First-principles data

At the r2SCAN+rVV10 shifted to the HSE06 gap level, CH6MnN10 (P21/c) shows a static refractive index n(0) of 1.88, a high-frequency relative permittivity of 3.54, a refractive index at a wavelength of 589 nm of 1.95, a birefringence Δn at long wavelengths of 0.409, a birefringence at 589 nm of 0.455 and an Abbe number (ν_d) of 18.